Computed values

rev-vdW-DF2 predicts that monolayer HfSe2 on a polar monolayer of CuInP2Se6 (√3×√3 on 1×1 cells, rotated by 30°, the polar layer strained to fit, the polar layer's dipole towards HfSe2, which lies on its side with the Cu) (remark: not checked against measurements) has an energy per unit area required to separate the layers of 19.44 meV/Å^2, an interlayer distance between facing atomic planes of 3.120 Å and an electrostatic potential jump across the slab, top minus bottom vacuum of 0.219 V.

optB86b-vdW predicts that ML Bi2Se3 atop polar ML α-In2Se3 (1×1 on 1×1 cells, the polar layer strained to fit, the polar layer's dipole towards Bi2Se3, which lies on its fourfold side) (remark: not checked against measurements) has an energy per unit area required to separate the layers of 20.71 meV/Å^2 and an interlayer distance between facing atomic planes of 2.790 Å.

LDA predicts that a 3-layer stack of InSe in AbbA BccB CbbC stacking (sites lettered from the bottom, anions in capitals) (remark: not checked against measurements; the LDA lacks long-range dispersion) has an interlayer adhesion energy per interface of 10.05 meV/Å^2.

LDA gives a bilayer of α-In2Se3 (fourfold side down) on α-In2Se3 (fourfold side up) sliding from AcBbA BaAcB to AcBbA CbBaC stacking (sites lettered from the bottom, anions in capitals) (remark: not checked against measurements; the LDA lacks long-range dispersion) an interlayer binding energy (in AcBbA CbBaC stacking) of 10.49 meV/Å².

optB86b-vdW gives a bilayer of PtSSe (S-Pt-Se from the bottom) on H-MoTe2 sliding from AbA BaC to AbA CbA stacking (sites lettered from the bottom, anions in capitals, strained to a common lattice) (remark: not checked against measurements; sensitive to the choice of valence shells) an interlayer binding energy per unit area in the AbA BaC configuration of 24.51 meV/Å^2, a sliding energy barrier from AbA BaC stacking of 23.46 meV per unit cell, an area-normalised barrier to interlayer sliding from AbA BaC stacking of 2.127 meV/Å^2, a sliding barrier (out of AbA CbA stacking) of 23.13 meV per unit cell and a maximum interlayer shear traction on sliding away from AbA BaC stacking of 476 MPa.

r2SCAN+rVV10 predicts that 8-layer 3R-MoSe2 (AbA BcB CaC AbA BcB CaC AbA BcB) (sites lettered from the bottom, anions in capitals) (remark: not checked against measurements) has an interlayer adhesion energy per interface of 21.81 meV/Å^2.

r2SCAN+rVV10 gives parallel-stacked 6-layer WSe2 with an AbA BcB AbA BcB AbA BcB sequence (sites lettered from the bottom, anions in capitals) (remark: not checked against measurements) an interlayer adhesion energy per interface of 21.92 meV/Å^2.

LDA gives a parallel bilayer of WS2 sliding from AbA BcB to AbA CaC stacking (sites lettered from the bottom, anions in capitals) (remark: not checked against measurements; the LDA lacks long-range dispersion) an energy per unit area required to separate the layers of 12.16 meV/Å^2.

LDA gives a 3-layer stack of BN in Ab Ca Ab stacking (sites lettered from the bottom, anions in capitals) (remark: not checked against measurements; the LDA lacks long-range dispersion) an interlayer adhesion energy per interface of 10.33 meV/Å^2.

LDA gives bilayer HfSe2 in antiparallel alignment as it slides from the AbC AcB to the AbC BaC configuration (at -2% biaxial strain, sites lettered from the bottom, anions in capitals) (remark: not checked against measurements; rough, as the gap is nearly or fully closed; the LDA lacks long-range dispersion) an energy per unit area required to separate the layers of 12.63 meV/Å^2.

LDA gives a 3-layer MoS2 nanosheet with AbA CaC AbA interlayer registry (sites lettered from the bottom, anions in capitals) (remark: not checked against measurements; the LDA lacks long-range dispersion) an interlayer adhesion energy per interface of 12.67 meV/Å^2.

optB86b-vdW predicts that a bilayer of α-In2Se3-type In2S3 (fourfold side down) on α-In2Se3-type In2S3 (fourfold side up) sliding from AcBbA BaAcB to AcBbA CbBaC stacking (sites lettered from the bottom, anions in capitals) (remark: not checked against measurements; a layer's own planes slip at some shifts, so it may keep its form only by symmetry; sensitive to the choice of valence shells) has an interlayer binding energy (in AcBbA CbBaC stacking) of 19.02 meV/Å² and a peak interlayer shear stress (out of AcBbA CbBaC stacking) of 372 MPa.